Computed values

* CrFePt6 (space group P4/mmm, tetragonal), +1.6% biaxial strain in the (110) plane, other dimensions held: PBEsol+DMFT maximum long-time d-shell magnetic moment in the paramagnetic phase 3.795 μ_B, highest instantaneous on-site magnetic moment of the d electrons 3.981 μ_B
* Nb2RuIrO8 (space group Imm2, orthorhombic), +0.5% biaxial strain in the (001) plane: TM calculated electronic band gap 0.00 eV
* Nb3C4 (space group Immm, orthorhombic): WC mean density of states in a window of roughly ±0.2 eV centred on EF 0.469 states/eV per atom
* C6Cl2N2S4 (space group P21/c, monoclinic), at 4 GPa: LDA (remark: doubtful) hole conductivity effective mass (directional harmonic mean) 1.412 m_0
* ZrTe5 (zirconium pentatelluride) (space group Cmcm, orthorhombic): r2SCAN+D3(BJ) V/N 33.8 Å^3/atom
* RuIrCu2Al2 (space group Fmm2, orthorhombic): PBEsol mean density of states in a window of roughly ±0.2 eV centred on EF 0.530 states/eV per atom
* Fe3InSn2 (space group P6/mmm), at 8 GPa: PBEsol V/N 16.3 Å^3/atom
* Ce3Ni2B2N3 (space group I4/mmm, tetragonal), -0.5% biaxial strain in the (001) plane: SOGGA11 calculated electronic band gap 0.00 eV
* SnCdSSe (space group P2/m): PBEsol calculated electronic band gap 0.00 eV
* CoCu (space group P3m1): PBEsol mean density of states in a window of roughly ±0.2 eV centred on EF 0.632 states/eV per atom, mean Fermi speed 4.131 10⁵ m/s, spin polarization near the Fermi level -47.61 %, maximum local spin moment 1.561 μ_B, MAE (positive for easy axis) 0.073 meV atom⁻¹, MCA energy density (+ easy axis, − easy plane) 1.081 MJ/m³
* PbCrS2 (space group P4/nmm, tetragonal): PBEsol+DMFT maximum long-time d-shell magnetic moment in the paramagnetic phase 3.628 μ_B, highest instantaneous on-site magnetic moment of the d electrons 3.789 μ_B
* Ga2Si2O7 (space group C2/m, monoclinic), -1.2% uniaxial strain along [001]: LDA hole conductivity effective mass (directional harmonic mean) 1.526 m_0
* Mo2WGa3O12 (space group C2/m): r2SCAN average of the 6 shortest interatomic distances from the Ga site 1.980 Å
* C10H8N2S2 (space group P21/c, monoclinic), at 3 GPa: rVV10 calculated smallest valence-to-conduction band gap at the same k-point 2.502 eV
* CsNa4Cl5 (space group Immm, orthorhombic): LDA V/N 24.6 Å^3/atom
* Mn2GeSn (space group P4/mmm, tetragonal): HSE06 (remark: not the ground state; doubtful: it includes the strain energy of another functional's geometry) formation enthalpy 0.51 eV/atom